[PBE0] Pb7S5SeTe (R3m, #160): theoretical band gap E_g = 1.40 eV
[hybrid DFT (HSE06)] ScCo2Pb (Fm-3m, #225) (remark: doubtful): formation enthalpy = -0.29 eV atom⁻¹
[DFT (PBEsol)] Na2ScO6Br (R-3, #148): c13 = 76.39 GPa, c33 = 209.3 GPa, c44 = 68.88 GPa, Poisson's ratio (Voigt–Reuss–Hill average) = 0.262, longitudinal wave speed c_L in a polycrystal = 7.463 km s⁻¹, speed of sound (shear waves, polycrystal) = 4.239 km s⁻¹
[SevenNet-l3i5 (machine-learned potential)] NbCoNiAl (F-43m), +1% uniaxial strain along [111]: lowest q = 0 optical phonon frequency ν_opt (minus sign if imaginary) = 58.66 cm^-1
[DFT (LDA)] ClBr (P2_1/c, #14): lowest q = 0 optical phonon frequency ν_opt (minus sign if imaginary) = 27.30 cm^-1
[DFT (PBEsol)] Mg3Au2Ag (P4/mmm): atomic volume = 17.4 A^3/atom
[SevenNet-l3i5 (machine-learned potential)] Na2LaBiS4 (P2/m, #10): formation enthalpy = -1.31 eV atom⁻¹
[hybrid DFT (HSE06)] RuCuAl (P-3m1, #164): atomic volume = 12.9 A^3/atom
[PET-OMat-S (machine-learned potential)] Cd3Zn2Se2Te3 (R3m): c44 = 14.25 GPa, Poisson's ratio (Voigt–Reuss–Hill average) = 0.322, longitudinal wave speed c_L in a polycrystal = 3.402 km s⁻¹, speed of sound (shear waves, polycrystal) = 1.745 km s⁻¹, Debye temperature Θ_D from the average sound velocity = 185.3 K
[RS-DDH] HfGe2SiO8 (I-4m2, #119): theoretical band gap E_g = 4.17 eV
[hybrid DFT (HSE06)] K4BeBi2 (R-3m): theoretical band gap E_g = 1.04 eV
[hybrid DFT (HSE06)] SrCaAuSb (F-43m, #216), [100] axis strained uniaxially by +0.75%: lowest q = 0 optical phonon frequency ν_opt (minus sign if imaginary) = 44.18 cm^-1
[DFT (PBEsol)] Cs2AuCuSe2 (C2/m, #12): static relative permittivity = 8.3
[Stillinger-Weber (force field)] HgZn2S2Te (P3m1): c44 = 21.83 GPa, Poisson's ratio (Voigt–Reuss–Hill average) = 0.360, longitudinal wave speed c_L in a polycrystal = 4.620 km s⁻¹, speed of sound (shear waves, polycrystal) = 2.160 km s⁻¹, Debye temperature Θ_D from the average sound velocity = 250.6 K
[DFT (r2SCAN)] SrNiGe2 (R-3m, #166): cell length a = 4.030 angstrom, lattice parameter c = 17.25 angstrom, crystallographic density D_x = 5.989 g/cc, mean nearest-neighbor separation = 2.621 angstrom
[DFT (PBEsol)] LiIn3As2Te2 (P-4m2): electron effective mass = 0.05 m0
[DFT (PBEsol)] Hf2N2S (I4/mmm, #139): theoretical band gap E_g = 1.38 eV
[DFT (PBEsol)] Mo6B3C (Amm2, #38), biaxially strained by -1.5% in the (001) plane (remark: without LO-TO splitting): maximum zone-center phonon frequency (no LO-TO splitting) = 590 cm^-1
[SCAN+rVV10] Ag2AuIn (P4/mmm): density of states N(E) averaged over approximately E_F ± 0.2 eV = 0.270 states/eV per atom, mean Fermi velocity ⟨v_F⟩ = 12.40 10⁵ m/s
[DFT (r2SCAN)] CsBiN (C2/m, #12): density of states N(E) averaged over approximately E_F ± 0.2 eV = 0.552 states/eV per atom
[DFT (r2SCAN)] Ag2Al2STeSe2 (C2, #5), biaxially strained by +0.5% in the (001) plane (remark: without LO-TO splitting): maximum zone-center phonon frequency (no LO-TO splitting) = 408 cm^-1
[DFT (r2SCAN)] CdZn3S3Se (Pmm2, #25): formation enthalpy = -0.90 eV atom⁻¹
[HSE06+D3(BJ)] 1T-hafnium disulphide, at 1 GPa: theoretical minimum direct band gap = 2.717 eV
[rVV10] WMo3S6Te2 (P3m1), -1.2% biaxial strain in the (0001) plane: atomic volume = 20.0 A^3/atom